compound & symmetry & case & functional & remark & result \\
\hline
NbPt2Al5 & I4/mmm & - & MACE-MPA-0 (machine-learned potential) & - & average volume per atom 15.2 Å³/atom \\
MgZn3Se4 & Cm & 46% unlike-species pairs, Cm ordering & GGA-PBEsol & - & E_f -0.79 eV per atom \\
C2H18CdN2O12S2 & P-1 & biaxial ε_∥ = +0.8%, (001) plane & LDA & - & theoretical E_g^dir 4.934 eV \\
Hf5TiC2N4 & C2/m & biaxial ε_∥ = +1.5%, (001) plane & PET-MAD-S 1.6 (machine-learned potential) & - & E_strained − E_unstrained 8.052 meV/atom; mean in-plane stress σ_∥ (positive = tensile) 7.182 GPa \\
InSiTe3 & P-31m & +1% biaxial strain in (0001), no Poisson relaxation & r2SCAN+D3(BJ) & - & E_strained − E_unstrained 2.034 meV/atom; mean in-plane stress σ_∥ (positive = tensile) 1.036 GPa \\
Pb2Pd3O5 & Cmmm & P = 15 GPa & r²SCAN & doubtful & electronic density of states near the Fermi level (within about 0.2 eV) 0.445 states/eV per atom \\
Sb4Se2S3 & C2/c & - & r2SCAN+rVV10 & - & directional harmonic mean hole mass ⟨1/m_h*⟩⁻¹ 0.231 m₀; optical transition energy (median) 3.471 eV \\
Ge2Ga2S5 & P-3m1 & - & TASK & - & electronic density of states near the Fermi level (within about 0.2 eV) 0.082 states/eV per atom \\
Mg3Sn3Se2Te4 & C2/m & - & revTPSS & doubtful: it includes the strain energy of another functional's geometry & E_f -0.68 eV per atom \\
C5H4N2O3Te2 & P-1 & - & PBEsol+D3 & - & theoretical E_g^dir 1.757 eV \\
Ga2AlB2As5 & Cm & +1% biaxial strain in (010), no Poisson relaxation & r²SCAN & - & mean NN distance 2.231 angstrom; smallest first-neighbour distance of boron 2.109 angstrom; longest center-to-vertex distance in the B coordination polyhedron 2.228 angstrom \\
TiNbNi2Zn2 & P-3m1 & - & GGA-PBEsol & - & electronic density of states near the Fermi level (within about 0.2 eV) 0.465 states/eV per atom \\